| Formula | Space group | System | Theory | Remark | Log10 of the permeability in atoms/(m s) (100 °C) | Log10 of the permeability in atoms/(m s) (400 °C) | Log10 of the permeability in atoms/(m s) (800 °C) |
|---|---|---|---|---|---|---|---|
| vanadium disilicide | P6<sub>2</sub>22, No. 180 | interstitial N diffusion, along the fastest axis, parallel to the (001) plane, NH<sub>3</sub> and H<sub>2</sub> partial pressures of 1 bar each, dilute-solution approximation, compound formation neglected | PBEsol + harmonic transition-state theory on rescaled r²SCAN geometries and vibrations | not checked against measurements | -18.1 | 0.2 | 9.0 |